First-principles data

| Compound | System | Method | Remark | Bond-averaged O–Al ICOHP for added O with 3-fold Al coordination and at least one bonded Al more than 0.6 Å above it [eV] | Average O-Al bond order (ICOBI) for added O bonded to 3 Al (at least one of them more than 0.6 Å above the O) |
|---|---|---|---|---|---|
| initially unpassivated RuAl(110) with oxygen adsorbed to an areal density of 12.0 atoms/nm² | 1.00 nm² slab cell | r²SCAN+rVV10 | a rebuilt layer, which a real surface needn't reach; from a provisional projection; r2SCAN+rVV10's magnetism here may be an artefact | -5.38 | 0.51 |